DFT results

At the r²SCAN level, Ti3Al2O (space group No. 213) shows a net magnetization of 0.00 μ_B/atom.
At the r²SCAN level, ScIn3O6 (space group No. 1) shows a density of 6.29 g/cm3, a ΔE vs. competing phases of 14 meV per atom and an E_coh per atom of 5.17 eV per atom.
According to r²SCAN+U, the (110) surface of TiV2O4 (space group Fd-3m) has a surface energy γ of 1.81 J/m².
At the r²SCAN level, Mg2NiSn (space group No. 216) shows a density of 5.44 g/cm3, a ΔE vs. competing phases of 217 meV per atom, an E_coh per atom of 2.86 eV per atom and a Fermi-level density of states of 0.33 per eV per atom.